Calculated properties

Q: What does r2SCAN+rVV10 give for V_Se+F near the a-Al2O3/1L-WSe2 interface (distance to interface 1 = 1.6 Å, in 1L-WSe2) (remark: one site in one model; shallow levels aren't counted; includes a wider rearrangement of the stack)?
A: The stable charge state with the Fermi level at the VBM of monolayer WSe2 is 1 e and the stable defect charge at EC − EF = 0 in 1L WSe2 is -2 e.